HSE06+D3(BJ) run on AgBi2NaP4Se12 in P1 (remark: doubtful: it includes the strain energy of another functional's geometry) finished: energy relative to the composition-weighted average of NaP2BiSe6 and AgP2BiSe6 in their P21 forms = 2.952 meV per atom